## BiIn₃Se₃Te₃, freestanding sheet
rSCAN results
remark: doubtful
ionization potential: 5.84 eV

## SnSiO₄ (space group Cmmm), -1.6% uniaxial strain along [100]
rigid-ion Morse (force field) results
energy relative to the unstrained cell: 2.648 meV/atom
uniaxial stress, positive in tension: -5.298 GPa

## SnSi5C4Ge2 (space group P3m1), -1% uniaxial strain along [1-100]
DFT-PBE results
density of states within about 0.4 eV of the Fermi level: 0.172 states/eV per atom

## Gd₄Pt₁₅Pd (space group P4/mmm)
PBE+U results
largest spin moment on one atom: 6.880 μB

## α-tin monoxide (space group P4/nmm), +1.6% biaxial strain in the (001) plane
PBE+D3(BJ) results
remark: without LO-TO splitting
top optical phonon: 423 cm⁻¹

## Ti2CuAl (space group Cmmm), at 4 GPa
DFT-r2SCAN results
lattice constant a: 5.346 Å
lattice constant b: 7.660 Å
lattice constant c: 2.862 Å
density: 5.278 g/cm³
mean distance to the nearest neighbour: 2.673 Å
shortest distance from Cu to its first shell of neighbours: 2.673 Å

## LaYAl₂O₆ (space group R32)
DFT-PBEsol results
mean electron mass: 1.24 electron masses

## ZnPt₂In₃ (space group R3m)
WC results
energy of formation: -0.39 eV per atom